Crystal & Case & Functional & Remark & Mo 3d5/2 BE (vs. E$_{F}$, one-point calibration to experiment) [eV] & Mo 3d5/2 CLS relative to the substrate component [eV] \\
\hline
bare Mo(110) & surface Mo atom (bonded to 10 Mo, and to S of the adsorbate; level with the adsorbate-free surface's top heavy atom; one of 2 alike) beside reacted SO2 (split into 2 × O (on Mo) and S (on Mo)), coverage 0.89 per nm² & PBEsol ΔSCF on r2SCAN+rVV10 geometries & other products may be lower & 227.79 & -0.11 \\